- Zr2PtS3Se3 (P3m1): HSE06+D3(BJ) computed energy band gap 0.5 eV
- HfMoS3Te (P3m1), external pressure of 4 GPa: rVV10 average volume per atom 20 Å³ per atom
- ordered Ba0.5Sr0.5 (Fd-3m): DFT (r2SCAN) (remark: doubtful) Drude plasma energy ħω_p averaged over directions 1.578 eV
- ordered In0.5Al0.25Ga0.25Se (P1), +1.6% equibiaxial strain in (001), other strain components zero: hybrid DFT (HSE06) computed energy band gap 0.9 eV
- InAl6Sb3As4 (C2/m), external pressure of 8 GPa: hybrid DFT (HSE06) electronic DOS in a window of about ±0.4 eV centered on the Fermi energy 0.263 states/eV per atom
- periclase (MgO): DFT (PBEsol) G_Hill 127.7 GPa, Young's modulus E in the Hill approximation 303.0 GPa, elastic stiffness c11 300.5 GPa, elastic stiffness c12 91.70 GPa, elastic stiffness c44 146.0 GPa, VRH Poisson's ratio 0.187; vs measured: shear modulus 131 GPa (periclase, 298 K, VRH aggregate from single-crystal moduli), Young's modulus 310 GPa (NaCl type, polycrystal), C11 293 GPa (cubic, single crystal, 298 K), C12 95.4 GPa (single crystal, 298 K), C44 148 GPa (single crystal, 293 K, ultrasonic), Poisson's ratio 0.185 (rock salt, 300 K, Hill average of single-crystal constants, ultrasonic pulse)
- Al3PAs2 (P3m1), uniaxial strain ε = +2% along [1-100]: PET-OMAD-S (machine-learned potential) E_strain 2.745 meV atom⁻¹, uniaxial stress (tension positive) 2.030 GPa
- Pt2Pd2Cd (Immm): DFT (PBEsol) incompressibility 204 GPa
- Fe2CoIr6 (P-31m), +4.5% equibiaxial strain in (0001): DFT (PBEsol) average volume per atom 14 Å³ per atom
- SnSi5C6 (P3m1): GLLB-SC conduction-band effective mass 0.50 m_e
- CaLaPdAg (Amm2): DFT (r2SCAN) calculated density 6.263 g/cm3, ⟨d_NN⟩ 3.001 Å, unit-cell edge length a 4.466 Å, b 4.047 Å, c 11.54 Å, avg. NN distance at the Ag site (9 neighbors) 3.101 Å
- AlSbO4 (P2/c), same cell size and shape as AlVO4: r2SCAN+D3(BJ)-ATM mean high-frequency relative permittivity 3.583, direction-averaged n(0) 1.893
- ZrSb2 (P4/nmm): HISS electronic DOS in a window of about ±0.2 eV centered on the Fermi energy 0.329 states/eV per atom
- LiZrCu4 (F-43m), +4.5% [110]/[001] shear strain: DFT (r2SCAN) ⟨d_NN⟩ 2.539 Å, shortest Cu–neighbor distance in the first coordination shell 2.393 Å, maximum distance from Cu to its first-shell neighbors 2.508 Å
- Cs2GeP2 (Ibam): DFT (PBEsol) computed direct gap E_g,dir 1.564 eV
- HfSi2GeO8 (Cmmm): hybrid DFT (HSE06) computed direct gap E_g,dir 5.108 eV
- HfN (P6_3/mmc), same cell size and shape as NbN: hybrid DFT (HSE06) computed energy band gap 0.0 eV; vs measured: unstrained HfN (Fm-3m): band gap 0 eV (a metal, no gap)
- CaAgZnAl2 (Imm2): BEEF-vdW electronic DOS in a window of about ±0.2 eV centered on the Fermi energy 0.457 states/eV per atom
- TiMoNbC3 (C2): PET-OMat-S (machine-learned potential) average volume per atom 11 Å³ per atom
- K2BeGeCl6 (R3): DD-r2SCANH computed direct gap E_g,dir 7.524 eV
- Zn3In2O6 (R3m): PET-OMAD-S (machine-learned potential) min. optical phonon freq. at Γ (imag. as negative) 51.84 1/cm
- Zn3CdTe4 (P-43m): hybrid DFT (HSE06) (remark: doubtful: it includes the strain energy of another functional's geometry) mixing energy relative to CdTe and ZnTe in the F-43m structure 9.066 meV atom⁻¹
- NiAuSn2 (P-3m1): r2SCAN+rVV10 average volume per atom 19 Å³ per atom
- NbMoPd (P4/nmm): DFT (r2SCAN) (remark: without LO-TO splitting) top zone-centre optical mode 266 1/cm